First-principles data

W2AgCuAl8 [P312], neutral Al vacancy (next to 1 Ag, 8 Al, 1 Cu and 2 W), 36-atom cell; HSE; DOS within ~0.4 eV of E_F: 0.396 states/eV per atom
Cd5STe4 [Cm, monoclinic], (010) surface plane, t_film = 6.8 Å; HSE; E_vac − E_VBM: 5.84 eV